First-principles data

Calculations on the gas-phase dissociative electron attachment e⁻ + Hacnac → CH3NHC(CH2)CHC(O)CH3⁻ + H (parent molecule: 4-methylamino-3-penten-2-one) with r²SCAN-D4//ωB97X-D3(BJ) (remark: not checked against measurements) yield a thermochemical threshold energy at 0 K of 1.99 eV.
Calculations on the band of the bend of CH bonded to two C and Hf (the 5th highest in wavenumber of 5 such; 2 modes per cell) at the reacting site after the step O-H* + Hf(MeCp)2Me(OMe) → O-Hf(MeCp)2(OMe)* + CH4 on hydroxylated α-cristobalite SiO2(101) (single silanols, 4.9 OH/nm²) (lateral cell size 1.6 nm²) with rev-vdW-DF2 (remark: such values missed their lab check in r2SCAN+rVV10; the product may have lower forms) yield a harmonic wavenumber (intensity-weighted mean) of 784 cm-1.
Calculations on an O atom (neighbours Zn at 1.90 Å (which has 4 O), Zn at 1.96 Å (4 O), In at 2.15 Å (5 O), In at 2.51 Å (6 O); 2.7 Å from the defect) at an O vacancy holding one H (charge +1; as H on metal; the missing O was bonded to 3 In and 1 Zn; nearest metals In at 1.9 Å, In at 2.5 Å, Zn at 2.6 Å, In at 2.7 Å and In at 3.3 Å) in amorphous 2:1:1 indium-gallium-zinc oxide with r2SCAN (remark: not checked against measurements; a learned potential made the glass; includes a lasting rearrangement of the glass; without the cell's charged background, about 0.2 eV higher per unit of positive charge; with the core hole its sign may differ) yield an initial-state O 1s binding-energy shift (relative to its element's mean in the defect-free film) of 0.24 eV and an initial-state O 1s binding-energy shift (relative to the same atom without the defect) of 0.73 eV.
With harmonic transition-state theory on optB88-vdW//rev-vdW-DF2, we obtain for the reaction HI* → H* + I* on N-terminated ε-TaN(10-11) (remark: the same calculation in rev-vdW-DF2 missed its lab check on barriers) a log10 of the forward rate constant in s⁻¹ (200 °C) of 10.8, a log10 of the forward rate constant in s⁻¹ (300 °C) of 11.1, a log10 of the forward rate constant in s⁻¹ (400 °C) of 11.4, a log10 of the backward rate constant in s⁻¹ (300 °C, per site at unit coverages) of -10.4 and a log10 of the reaction probability per collision from the gas (300 °C) of 0.0.
Calculations on the aqueous cleavage of the Ge-Ge bond of GeHF2-GeH3 (a cluster model of germanium) by HF (3 further explicit waters, etchant at 1 mol/L, associative path) with ωB97M-V/SMD//B3LYP-D4 (remark: this method missed its lab check; the change with temperature is unreliable; the vibrations don't confirm a saddle; ωB97M-V's barriers for Ge and SiGe are far above those from measured etch rates) yield a Gibbs energy barrier at 80 °C (largest rise from the reactants or any minimum reached first) of 170.1 kJ/mol and a log10 of the Eyring rate per bond in s⁻¹ (80 °C, 1 mol/L of etchant) of -12.3.
Calculations on the gas-phase abstraction reaction of MoBr4 with CH3 to give MoBr3 and CH3Br with PW6B95-D3(BJ)//ωB97X-D3(BJ) (remark: the same calculation in ωB97M-V missed its lab check on activation energies) yield an activation enthalpy at 298 K (from separated reactants, quartet path) of 14.0 kJ/mol.
With r2SCAN, we obtain for an O atom (bonded to 1 In and 3 Zn; 2.85 Å from the defect) at an O vacancy holding two H (charge 0; as two H on metals; the missing O was bonded to 1 In, 1 Ga and 1 Zn; nearest metals Zn at 2.1 Å, In at 2.1 Å, Zn at 2.7 Å, Ga at 3.0 Å and Ga at 3.1 Å) in amorphous InGaZnO4 (cooled at 3 K/ps) (remark: not checked against measurements; a learned potential made the glass; with the core hole its sign may differ) an initial-state O 1s binding-energy shift (relative to its element's mean in the defect-free film) of 0.04 eV and an initial-state O 1s binding-energy shift (relative to the same atom without the defect) of 0.24 eV.
With r2SCAN, we obtain for P at a vacancy trap on the Ru sublattice of ruthenium aluminide (No. 221) (7 Ru and 4 Al neighbouring P, after migration of one Al from its own sublattice to that of Ru) (remark: rough, from a coarse k-mesh) a relaxation volume of 0.5 Å³.
Calculations on the etch step (*N)3Si(NH2) + HF(g) → (*N)3SiF + NH3(g) (HF replacing NH2) on a-Si3N4 surface at coverages of 4.3 nm⁻² for NH2 and 4.3 nm⁻² for NH (reaction site: Si, initial bonds to N: 1.72, 1.75, 1.77 and 1.77 Å, bond broken: 1.72 Å, cell area: 1.16 nm²) with transition-state theory on HSE06-D3(BJ)//r²SCAN+rVV10 with a ωB97M-V cluster correction (remark: r2SCAN+rVV10 missed its lab check on barriers; its edge-sharing tetrahedra may be unusually reactive; one patch of a glass that a learned potential made; one site of one small amorphous model; the surface is metastable, as it has a lower form) yield a log10 of the rate of crossing the barrier in s⁻¹ (from the gas at 1 Torr, per free site, 250 °C) of -0.4, a log10 of the rate of crossing the barrier in s⁻¹ (from the gas at 1 Torr, per free site, 600 °C) of 0.6, a log10 of the rate constant of crossing the barrier in s⁻¹ (from the adsorbed state, 25 °C) of -6.0, a log10 of the rate constant of crossing the barrier in s⁻¹ (from the adsorbed state, 250 °C) of 1.8 and a log10 of the rate constant of crossing the barrier in s⁻¹ (from the adsorbed state, 600 °C) of 6.0.
With r²SCAN+rVV10, we obtain for the reaction O(surface) + 2 HF(g) → 2 F(surface) + H2O(g) on surface obtained from clean α-Al2O3(0001) by exchanging 2.9 O/nm² for 2 F apiece (lateral cell area of 1.37 nm²) (remark: not checked against measurements) a mean reaction energy (from zero up to this coverage) of -2.96 eV and a mean reaction energy (from 0.7 per nm² up to this coverage) of -3.07 eV.
Calculations on RhH(PF3)* → RhH* + PF3* on Al/Rh-terminated RhAl(110) with r²SCAN+rVV10//rev-vdW-DF2 (remark: the same calculation in rev-vdW-DF2 missed its lab check; the barrier may be too low, as DFT didn't follow the whole path; an earlier saddle may be higher) yield an activation barrier from the adsorbed reactant of 0.98 eV.
With RPBE, we obtain for B migration by the interstitial mechanism in C54 TiSi2 (Fddd) (path: the lowest for long-range travel along one line) (remark: not checked against measurements) a migration barrier of 1.61 eV, a migration volume (positive if pressure raises the barrier) of 5.2 Å³, a slope of the migration barrier with tensile biaxial strain in the (001) plane of -119 meV/% and a slope of the migration barrier with tensile strain under uniaxial stress along [100] of -44 meV/%.
Calculations on O interstitial in amorphous Ga-Zn-O (Ga:Zn = 5:1) (charge 0, as a peroxide ion, with O bonded to Ga at 1.94 Å, Ga at 2.03 Å, and O bonded to Ga at 1.91 Å, Ga at 2.08 Å) with r2SCAN (remark: a learned potential made the glass) yield a O-O bond length of 1.506 Å, a highest harmonic wavenumber of the defect's atoms, with the host held of 874 cm-1 and a mean Bader charge of that O of -0.72 e.
Calculations on adsorbed P2 on Ru(0001) with RPBE//rev-vdW-DF2 (remark: the same calculation in rev-vdW-DF2 missed its lab check; a pose with a barely broken bond is lower; some starts fell apart, so it may be short-lived) yield a formation energy (against PH3(g) and H2(g)) of -2.76 eV.
With HSE06, we obtain for the point defect N(i) in monoclinic hafnium dioxide (most favourable atomic arrangement for each defect charge) (remark: not checked against measurements) a relaxation volume (charge +2, Fermi level at the valence band top) of 5.0 Å³ and a relaxation volume (charge +2, Fermi level at the conduction band bottom) of 5.1 Å³.
Calculations on N at the asymmetric 52.2° grain boundary (3 -4 0)/(2 -11 10) (Σ75) in bcc Mo (lowest arrangement found, 1.34 solute atoms per nm²) with RPBE (remark: not checked against measurements) yield a segregation energy from its most stable site in bulk Mo (negative if bound) (mean per solute atom) of -1.97 eV.